First-principles data

* 4H-Ag [P6₃/mmc], r2SCAN structure: PBEsol ρλ along the a axis at constant λ 8.55 ×10⁻¹⁶ Ω m², (ρ₀λ)_c, constant mean free path 8.90 ×10⁻¹⁶ Ω m², ρ0λ from the directionally averaged conductivity in the constant-mean-free-path approximation 8.67 ×10⁻¹⁶ Ω m²
* Ta₂N [P-3m1], r2SCAN structure: r2SCAN+SOC ρλ along the a axis at constant λ 12.5 ×10⁻¹⁶ Ω m², (ρ₀λ)_c, constant mean free path 7.91 ×10⁻¹⁶ Ω m², ρ0λ from the directionally averaged conductivity in the constant-mean-free-path approximation 10.5 ×10⁻¹⁶ Ω m²
* L21 Ni₂NbAl: PBEsol (remark: not checked against measurements; the phonons aren't converged; the lattice has imaginary phonons at 295 K in one or more functionals) product of bulk resistivity and electron mean free path, ρ₀λ, for constant mean free path 12.6 ×10⁻¹⁶ Ω m²
* Mo₆SbS₈ [R-3], r2SCAN structure: r²SCAN ρλ along the a axis at constant λ 67.7 ×10⁻¹⁶ Ω m², (ρ₀λ)_c, constant mean free path 25.6 ×10⁻¹⁶ Ω m², ρ0λ from the directionally averaged conductivity in the constant-mean-free-path approximation 43.7 ×10⁻¹⁶ Ω m²
* NiAs-type PtBi [P63/mmc]: PBEsol (remark: not checked against measurements) ρλ along the a axis at constant λ 8.82 ×10⁻¹⁶ Ω m², (ρ₀λ)_c, constant mean free path 12.3 ×10⁻¹⁶ Ω m², direction-averaged ρ₀λ product (constant mean free path approximation) 9.75 ×10⁻¹⁶ Ω m²
* Zr5Ni4Al [P4/m], r2SCAN structure: PBEsol ρλ along the a axis at constant λ 25.7 ×10⁻¹⁶ Ω m², (ρ₀λ)_c, constant mean free path 13.0 ×10⁻¹⁶ Ω m², ρ0λ from the directionally averaged conductivity in the constant-mean-free-path approximation 19.4 ×10⁻¹⁶ Ω m²
* Ti₄P₃ [I-43d], r2SCAN structure: HSE06 product of bulk resistivity and electron mean free path, ρ₀λ, for constant mean free path 16.5 ×10⁻¹⁶ Ω m²
* Pt₁₃In₉ [C2/m], r2SCAN structure, axes b < c < a: PBEsol ρ0λ from the directionally averaged conductivity in the constant-mean-free-path approximation 22.1 ×10⁻¹⁶ Ω m²
* MoPt₂ [Immm], r2SCAN structure, axes a < b < c: HSE06 (remark: the lattice has imaginary phonons at 295 K in one or more functionals) ρλ along the a axis at constant λ 5.13 ×10⁻¹⁶ Ω m², resistivity–mean free path product for transport along b, constant-λ approximation 10.7 ×10⁻¹⁶ Ω m², (ρ₀λ)_c, constant mean free path 16.6 ×10⁻¹⁶ Ω m², ρ0λ from the directionally averaged conductivity in the constant-mean-free-path approximation 8.61 ×10⁻¹⁶ Ω m²
* ZrAu4 [Pnma], r2SCAN structure, axes b < a < c: r2SCAN+SOC ρλ along the a axis at constant λ 24.6 ×10⁻¹⁶ Ω m², resistivity–mean free path product for transport along b, constant-λ approximation 15.6 ×10⁻¹⁶ Ω m², (ρ₀λ)_c, constant mean free path 35.2 ×10⁻¹⁶ Ω m², ρ0λ from the directionally averaged conductivity in the constant-mean-free-path approximation 22.5 ×10⁻¹⁶ Ω m²
* L10 CuAu [P4/mmm]: LAK (remark: not checked against measurements; the lattice has imaginary phonons at 295 K in one or more functionals) ρλ along the a axis at constant λ 7.40 ×10⁻¹⁶ Ω m², (ρ₀λ)_c, constant mean free path 8.95 ×10⁻¹⁶ Ω m², direction-averaged ρ₀λ product (constant mean free path approximation) 7.86 ×10⁻¹⁶ Ω m²
* HfCoP [Pnma], r2SCAN structure, axes b < a < c: r2SCAN+SOC (remark: its Fermi surface is small, so slight doping could change this greatly) ρλ along the a axis at constant λ 214 ×10⁻¹⁶ Ω m², resistivity–mean free path product for transport along b, constant-λ approximation 116 ×10⁻¹⁶ Ω m², (ρ₀λ)_c, constant mean free path 188 ×10⁻¹⁶ Ω m², ρ0λ from the directionally averaged conductivity in the constant-mean-free-path approximation 161 ×10⁻¹⁶ Ω m²